Calculated properties

Formula, Space group, System, Method, Remark, Result
Bi2 In2 Se5, No. 156, -, HSE06, -, calculated direct gap Eg^dir 0.80 eV; calculated SOC-corrected band gap 0.19 eV
Ag1 Al1 Se4 Zn2, No. 121, (102) face, r2SCAN, -, specific surface energy 0.42 J/m²
Al2 Bi6 Ca5, No. 55, -, r2SCAN+rVV10, -, formation energy of the most stable exchange antisite pair 1.59 eV
Ga1 Mg2 N4 Sb1, No. 7, -, HSE06, -, calculated Eg 2.89 eV
Ag8 Al2 Ga1, No. 11, -, r2SCAN, -, density 8.91 g/cc; ΔE vs. competing phases 35 meV per atom; crystal binding energy relative to isolated atoms 3.02 eV/atom; DOS(EF) 0.26 per eV per atom
YWN2, P-1, -, r2SCANh, -, calculated Eg 0.48 eV
FeCo4Ga3, P4/mmm, -, r2SCAN, -, shear modulus G 97 GPa; E 249 GPa
ordered Mg0.8Cd0.2Se, No. 36, -, r2SCAN+rVV10, -, density 3.79 g/cc; ΔE vs. competing phases 16 meV per atom; crystal binding energy relative to isolated atoms 3.52 eV/atom
Sc3ZnO, Cmcm, -, r2SCAN, -, net spin moment 0.00 Bohr magnetons per atom
Na1 O7 V3, No. 5, -, r2SCAN, -, density 3.47 g/cc; ΔE vs. competing phases 19 meV per atom; crystal binding energy relative to isolated atoms 5.75 eV/atom
Ag2MgTe2, P-3m1, -, r2SCAN+rVV10, -, K0 56 GPa
Al1 Cu1 Se4 Zn2, No. 82, -, "the study of doping limits (r2SCAN, against HSE06's band edges)", -, "p-type doping limit above the VBM 0.32 eV; EC − EF at the n-type doping limit 0.85 eV; lower of the two doping limits, each measured into the gap from its band edge 0.32 eV"
ZrSnO4, Cmmm, -, "r2SCAN for the defects, against the other code's G0W0 band edges", -, p-type doping limit above the G0W0 VBM 1.23 eV; n-type dopability limit EC − EF (EC from one-shot GW) -0.43 eV
TlBC4N4, I41/a, (101) surface, r2SCAN+rVV10, -, specific surface energy 0.18 J/m²
Bi1 Ge3 Li1 Te5, No. 8, -, r2SCAN, no self-trapped carrier was found, self-trapping energy EST of a hole 0.00 eV
P1 Sn2 Ti6, No. 189, -, r2SCAN, -, formation enthalpy -0.67 eV/atom